First-principles data

According to r2SCAN, the (001) facet of Nb2O3Re (P4/mmm, tetragonal) has a work function of 4.72 eV.
According to G0W0@r2SCAN, IrSn2 (Fm-3m) has a hot-electron lifetime at 2 eV (G0W0) of 11.3 fs, an inelastic mean free path (IMFP) of 2 eV electrons from G₀W₀ of 8.1 nm, an inelastic mean free path (IMFP) of 5 eV electrons from G₀W₀ of 2.8 nm, a G0W0 hole lifetime at 2 eV of 7.3 fs and a hole λ_inel (2 eV, G₀W₀) of 2.4 nm.
At the PBEsol, with HSE06's band energies level, Cd2KPrS4 (P-3m1, trigonal) (carriers: electrons) shows an electron mobility along the highest-mobility axis (full matrix elements) of 160 cm²/(V s), a μn in the basal plane of a hexagonal, trigonal or tetragonal structure of 160 cm²/(V s), an electron mobility along [001] (tetragonal) or [0001] (trigonal or hexagonal) of 130 cm²/(V s), a weighted electron mobility μ(m*_DOS/me)^(3/2) of 18 cm²/(V s), an electron transport relaxation time τe of 21 fs and a thermopower magnitude at an electron density of 10¹⁸ cm⁻³ from the same model of 270 μV K⁻¹.
According to the Boltzmann equation for a metal (on r2SCAN's electron-phonon coupling, with PBEsol's spin-orbit correction), D03 Ta3W (Fm-3m) has a conduction-electron mean free path at 300 K calculated with r2SCAN plus any correction for spin-orbit interaction of 5.2 nm, a phonon-limited electrical resistivity at 300 K (r2SCAN, including any spin-orbit correction) of 10.91 μΩ·cm, a r2SCAN resistivity of a square wire of width 8 nm at 300 K, including any spin-orbit correction of 17.2 μΩ·cm, a Drude relaxation time at 300 K (r2SCAN, with any spin-orbit correction) of 6.7 fs, a maximum-to-minimum directional resistivity ratio from r2SCAN with any spin-orbit coupling correction of 1.00 and a minimum over directions of the phonon-limited resistivity ρ at 300 K (r2SCAN, with SOC correction if any) of 10.91 μΩ·cm.
At the Boltzmann equation in PET-MAD, on a structure that the potential relaxed and DFT didn't level, Be2TiGeN4 (Pmn21) (temperature: 300, grain: 20) shows an average lattice thermal conductivity at 300 K for a grain size of 20 nm (BTE, machine-learning potential) of 8.81 W/mK.
At the r2SCAN level, Rh3SiZn2 (P-3m1, trigonal) shows a formation energy of -0.69 eV atom⁻¹.
At the r2SCAN level, CuRhTe2 (P-3m1, trigonal) shows a volume per atom of 20.4 Å³/atom.
At the r2SCAN+rVV10 level, the (102) facet of BC2ClF12O2 (P1, triclinic) shows an E_surf of 0.09 J m-2.